bixbyite In2O3 (Ia-3), Mg on In's site next to a vacancy of O, charge +2, spin 1/2, on the In site with 6 O at a mean 2.19 Å, about C1 symmetry, nucleus: In with 6 O at 2.15 to 2.26 Å, 2.26 Å from the atom with the most spin by HSE06 (remark: the isotropic part lacks core polarization) → isotropic ¹¹⁵In hyperfine coupling a -59.0 MHz, axial ¹¹⁵In hyperfine coupling b (A∥ = a + 2b) -1.84 MHz
IGZO (P2/m), zinc vacancy, Ga and Zn ordered in rows, charge +1, spin 1/2, about C1 symmetry, nucleus: In with 6 O at 2.09 to 2.37 Å, 2.37 Å from the atom with the most spin by r2SCAN on HSE06 geometries (remark: the state is in doubt; the isotropic part lacks core polarization) → isotropic ¹¹⁵In hyperfine coupling a -64.6 MHz, axial ¹¹⁵In hyperfine coupling b (A∥ = a + 2b) 6.59 MHz